Computed values

## Ce₃K₄PuSe₈ (R3̄m)
r²SCAN+rVV10 results
average volume of potassium atoms by Bader partitioning: 21.7 Å³
average volume of cerium atoms by Bader partitioning: 21.5 Å³
average volume of plutonium atoms by Bader partitioning: 22.1 Å³
average volume of selenium atoms by Bader partitioning: 40.0 Å³

## Ba2PbOsO6 (P-1)
r²SCAN results
average volume of barium atoms by Bader partitioning: 23.6 Å³
average volume of lead atoms by Bader partitioning: 19.3 Å³
average volume of osmium atoms by Bader partitioning: 10.1 Å³
average volume of oxygen atoms by Bader partitioning: 13.7 Å³